{"compound": "otherwise H-covered diamond(001)-2×1", "system": "reaction H(g) + CH3* → CH2* + H2(g) (abstraction by a radical) at a surface C atom, next to an H-covered C atom, in-plane cell area 1.01 nm²", "method": "r2SCAN+rVV10", "remark": "not checked against measurements", "adsorption energy before reaction (negative if bound) [eV]": -0.09, "reaction energy after desorption of the gaseous product, relative to the separated reactants [eV]": -0.35, "ΔE_rxn from the separated reactants to the adsorbed products, prior to desorption [eV]": -0.40, "desorption energy of the gas-phase product [eV]": 0.04}
{"compound": "the reaction Ti(NH3)F* → Ti(NH2)F* + H* on N/Ti-terminated TiN(100)", "method": "RPBE//rev-vdW-DF2", "activation energy (E_a) relative to the adsorbed reactant state [eV]": 0.58}
{"compound": "4H-SiC", "system": "Ni substituting for Si (Ni(Si)), hexagonal Si position in the 4H lattice, charge q = -1, 3 unpaired e⁻, free-carrier scattering omitted, defects at 1E20/cm3, directional avg.", "method": "HSE06 (partly with r2SCAN force constants) + T-matrix and Boltzmann transport", "remark": "the same calculation in r2SCAN missed its lab check on dopants that give free carriers; leaves out scattering by the defect's spin or reorientation; from a small supercell, whose images affect the defect strongly", "κ_lat at 300 K with the defects modeled as pure mass disorder [W/(m·K)]": 291}
{"compound": "amorphous oxide of Ga and Zn in the atomic ratio 1:5", "system": "O atom (bonded to 1 Ga and 3 Zn; 3.37 Å from the defect) at interstitial H (charge -1; as H on metal; nearest metals Zn at 1.6 Å, Zn at 2.7 Å, Zn at 2.8 Å, Zn at 3.0 Å and Zn at 3.2 Å)", "method": "HSE06 on r2SCAN geometries", "remark": "such values missed their lab check; a learned potential made the glass; usually not the lowest form at this charge; includes a lasting rearrangement of the glass", "nuclear quadrupole coupling constant C_Q of ¹⁷O [MHz]": -2.90}
{"compound": "non-crystalline InGaZnO₄ formed by cooling at 270 kelvin per picosecond", "system": "Zn atom (bonded to 4 O; 3.96 Å from the defect) at interstitial H (charge +1; as a hydroxyl; nearest metals Ga at 2.5 Å, Zn at 2.5 Å, Ga at 2.7 Å, Ga at 3.4 Å and In at 3.4 Å)", "method": "LAK on r2SCAN geometries", "remark": "such values missed their lab check; a learned potential made the glass", "⁶⁷Zn NMR quadrupolar coupling parameter C_Q [MHz]": -17.2}
{"compound": "cuprite Cu₂O", "system": "Ni substituting for Cu (Ni(Cu))", "method": "r2SCAN with HSE06 band edges", "remark": "spin-orbit coupling matters here, and is left out; less sure for a partly filled d or f shell; this method missed its lab check", "(0/-1) thermodynamic transition level above the valence band edge [eV]": 1.68, "(0/-1) thermodynamic transition level below the conduction band edge [eV]": 0.35}
{"compound": "Cl₂ on clean Si(100)-p(2×2) with buckled dimers", "system": "coverage 0.85 per nm², reacted: split into 2 × Cl (on Si), 1 Cl-Cl bond opened", "method": "r2SCAN+rVV10", "remark": "this method missed its lab check", "energy change on reactive adsorption of the gas-phase molecule (negative if exothermic) [eV]": -5.67}
{"compound": "wurtzite-structure AlN with 25% of its cation sites occupied by Sc", "system": "(0001) film, -3% biaxial strain, Al₃₆Sc₁₂N₄₈ SQS cell, homogeneous polarization switching via the h-BN-like structure", "method": "HSE06 on r2SCAN+rVV10 geometries", "calculated energy band gap (at the transition state) [eV]": 2.95}
{"compound": "reaction AlCpCl2* → AlCpCl* + Cl* on Al/Rh-terminated RhAl(110)", "method": "rev-vdW-DF2", "d_TS(Al-Cl), breaking bond [Å]": 2.67, "absolute value of the transition-state imaginary frequency, frozen slab [1/cm]": 70, "q_Bader(ads) at the TS [e]": -0.36, "zero-point energy correction to the forward activation energy [eV]": -0.01}
{"compound": "clean Mo(110)", "system": "ordered monolayer of the phosphonic acid C11H25O3P (R-PO(OH)2 → RPO3H* + ½ H2, R = undecyl), coverage 4.77 molecules nm⁻², 1 per surface cell", "method": "rev-vdW-DF2", "remark": "not checked against measurements", "grafting energy per molecule from the vapour onto the ungrafted surface (favourable when negative) [eV]": -3.68, "reaction energy per unit area relative to the uncoated surface and gas-phase molecules (negative = favorable) [eV/nm²]": -17.6, "work function Φ of the uncoated substrate [eV]": 4.83}
{"compound": "lone Hf adatom on a suspended 1T-PtSe₂ sheet, one layer thick, with a single Pt vacancy", "method": "r2SCAN+rVV10", "remark": "not checked against measurements; the atom pulls one of the sheet's from its place; the atom falls into the opening, which then holds it", "penetration barrier from above, relative to the landing site [eV]": 0.00}
{"compound": "α-cristobalite SiO2(101) with 4.9 NH2 per nm²", "system": "band of the antisymmetric deformation of CH3 bonded to N (mixed with the antisymmetric deformation of CH3 bonded to C; 6 modes per cell) at the reacting site after the step N-H* + Hf(NEtMe)4 → N-Hf(NEtMe)3* + HNEtMe, 1.6 nm² cell", "method": "rev-vdW-DF2", "remark": "such values missed their lab check in r2SCAN+rVV10; one of several forms of this termination; the product may have lower forms", "intensity-weighted mean harmonic frequency [1/cm]": 1436}